Computed values

According to DFT-r2SCAN, Ag(Au) in LaAu [#63] (biaxial ε∥ = -0.5% on (001), doping level 1/12) has a N(E) within ~0.4 eV of EF of 0.740 states/eV per atom.
According to DFT-r2SCAN, a neutral Co-on-Ni antisite in CoNiCu [P3m1] (27-atom cell) has a N(E) within ~0.4 eV of EF of 0.835 states/eV per atom, a DOS spin polarization near EF of -65.56 %, a total magnetization of the cell of 23.54 μ_B and a highest spin moment of any atom of 1.981 μ_B.
According to DFT-PBEsol, V(Bi)^{0} in Rh2Bi [#225] (24-atom host supercell) has a N(E) within ~0.4 eV of EF of 0.773 states/eV per atom.
At the DFT-PBEsol level, V(Ti)^{0} in titanium trialuminide [#65] (36-atom host supercell) shows a N(E) within ~0.4 eV of EF of 0.536 states/eV per atom.